Simulation summary

| Crystal | System | Method | Remark | Result |
|---|---|---|---|---|
| Zn(C2H5)–acac bond cleavage in Zn(C2H5)(acac)*, leaving Zn(C2H5)* and acac*, on Ru(0001) | acac: acetylacetonate | rev-vdW-DF2 | this method puts whole depositions too far uphill | reaction energy E_rxn, non-interacting separate adsorbates -0.20 eV |
| Al(CH3)3(a) + MoO2I2(a) → Al(CH3)3I(a) + MoO2I(a) on a Mo(110) surface | - | rev-vdW-DF2 | this method puts whole depositions too far uphill; an adsorbate has partly split; a pose with a barely broken bond is lower; a bond is so stretched that an adsorbate may be little more than its pieces | reaction energy E_rxn, non-interacting separate adsorbates 0.88 eV |
| bare W(110) | reaction [S]* + HfCl4 → Cl* + [S]HfCl3* at a full inhibitor layer of 1,2-ethanedithiol (bound by ethanedithiol → C2H4* + 2 S* + H2; 2.0 per nm²), 1.48 nm² cell | r2SCAN+rVV10 | not checked against measurements | ΔE, separated reactants → adsorbed products -1.16 eV; reaction energy from the separated reactants to the separated products 3.19 eV |
| HF_ads → F_ads + H_ads on CoAl(110), Al/Co-terminated | - | rev-vdW-DF2 | not checked against measurements | reaction energy E_rxn, non-interacting separate adsorbates -1.35 eV |